Simulation summary

Ba<sub>3</sub>Mg<sub>2</sub>Cu<sub>2</sub>Sb<sub>4</sub> (space group P-3m1, #164), Sb-site Bi (Bi<sub>Sb</sub>) (4-fold site), 1-in-16 replacement by DFT-PBEsol → computed energy gap between occupied and unoccupied states 0.154 eV
delta-Al<sub>3</sub>Ni<sub>2</sub>, Al-site Cr (Cr<sub>Al</sub>) (6-fold site), 1-in-18 replacement by DFT-PBEsol → electronic density of states near the Fermi level (within about 0.4 eV) 0.386 states/eV per atom, spin polarization around the Fermi energy 17.94 %, total spin magnetic moment of the cell 3.055 μB, maximum atom-resolved spin moment 2.617 μB
Sn2PtS6 (space group C2/m), sheet, 2 layers by rev-vdW-DF2 → ionisation energy 6.45 eV
SrSn<sub>2</sub>Se<sub>3</sub> (space group P-3m1, #164), (10-10) face, 3.7 Å slab by DFT-PBEsol → ionisation energy 4.65 eV
YSc<sub>2</sub>RhAl<sub>3</sub>Si<sub>2</sub> (space group Amm2, #38), neutral Sc monovacancy (V<sub>Sc</sub>), 36-atom supercell, elemental reference states by DFT-r2SCAN → E<sub>f</sub> 3.24 eV
NbW<sub>2</sub>Mo (space group F-43m, #216), (110) face, 4.5 Å slab by WC (remark: doubtful) → electronic density of states near the Fermi level (within about 0.2 eV) 0.890 states/eV per atom
Li<sub>2</sub>PtH<sub>6</sub> (space group Fm-3m, #225) by M05-2X → computed maximum gap around the Fermi energy 6.188 eV, computed energy gap between occupied and unoccupied states 6.188 eV
Mg<sub>4</sub>Ag<sub>3</sub>Sn (space group R-3m, #166) by DFT-PBEsol → ΔE<sub>f</sub> -0.21 eV atom⁻¹
Ca<sub>3</sub>Mg<sub>7</sub>Ag<sub>4</sub> (space group C2/m, #12), neutral Ca monovacancy (V<sub>Ca</sub>) (14-fold site), cell size N<sub>atoms</sub> = 42 by DFT-r2SCAN → mean radial displacement of the defect's first coordination shell (positive outward) -0.049 Å, largest atomic shift in the host crystal 0.305 Å
Li2TlBiCl6 (space group R-3), neutral Cl vacancy, 30-atom cell by DFT-HSE06 → computed maximum gap around the Fermi energy 1.777 eV, computed energy gap between occupied and unoccupied states 1.699 eV, total spin magnetic moment of the cell 1 μB, maximum atom-resolved spin moment 0.381 μB
wurtzite InSb (space group P6<sub>3</sub>mc, #186) by DFT (LDA) → ΔE<sub>f</sub> -0.08 eV atom⁻¹; vs measured: InSb (F-43m): formation enthalpy = -31.13 kJ/mol (298 K)
Y<sub>3</sub>Zr<sub>3</sub>TaN<sub>8</sub> (space group R-3m, #166), neutral Y-on-Zr antisite (Y<sub>Zr</sub>), cell size N<sub>atoms</sub> = 30 by optB88-vdW → electronic density of states near the Fermi level (within about 0.4 eV) 0.139 states/eV per atom
Zr<sub>2</sub>TiNbN<sub>4</sub> (space group P4mm, #99), (110) face, 6.7 Å slab by r2SCAN+SOC (remark: doubtful: it includes the strain energy of another functional's geometry) → surface formation energy 1.44 J/m2
α-cristobalite BeF<sub>2</sub>, (001) face, 9.9 Å slab by DFT-HSE06 → ionisation energy 11.04 eV
Zr<sub>3</sub>S<sub>5</sub>Te, two-dimensional crystal by optB88-vdW (remark: doubtful) → ionisation energy 6.16 eV
BaSr<sub>3</sub>Pt<sub>4</sub>In<sub>8</sub> (space group Cm, #8) by DFT-PBEsol → ΔE<sub>f</sub> -0.68 eV atom⁻¹